| crystal | space group | functional | result |
|---|---|---|---|
| Mn2NbV3O12 | Pm | DFT-HSE06 | maximum absolute local magnetic moment on Mn (atomic-sphere integration) 4.14 Bohr magnetons; maximum absolute local magnetic moment on V (atomic-sphere integration) 0.12 Bohr magnetons |
| K₃Na₂OsO₆ | C2/m | DFT-HSE06 | maximum absolute local magnetic moment on Os (atomic-sphere integration) 0.43 Bohr magnetons |
| Ra₃Ni₂H₁₂ | P-3m1 | DFT-HSE06 | maximum absolute local magnetic moment on Ni (atomic-sphere integration) 0.51 Bohr magnetons |
| MgMnSc₂O₆ | R-3 | DFT-HSE06 | maximum absolute local magnetic moment on Mn (atomic-sphere integration) 2.63 Bohr magnetons |